Calculated properties

With transition-state theory on rev-vdW-DF2//r²SCAN+rVV10, we obtain for the etch step (*O)Si(OH)3 + H2O(g) → *OH + Si(OH)4(g) (H2O breaking the last Si-O back bond; once the site has reacted with 2 H2O) on amorphous SiO2 with 4.1 OH per nm² (at the Si that starts bonded to O at 1.61, O at 1.61, O at 1.63 and O at 1.65 Å, whose 1.63 Å bond breaks, 1.45 nm² cell) (remark: r2SCAN+rVV10 missed its lab check on barriers; one patch of a glass that a learned potential made; one site of one small amorphous model; the surface is metastable, as it has a lower form) a decadic logarithm of the barrier-crossing frequency per vacant site in s⁻¹ from the gas at 1 Torr and 250 °C of -6.3, a decadic logarithm of the barrier-crossing frequency per vacant site in s⁻¹ from the gas at 1 Torr and 600 °C of -2.9, a log₁₀[k(25 °C)/s⁻¹] for reaction from the adsorbed complex of -13.2, a log₁₀[k(250 °C)/s⁻¹] for reaction from the adsorbed complex of -2.5 and a log₁₀[k(600 °C)/s⁻¹] for reaction from the adsorbed complex of 3.1.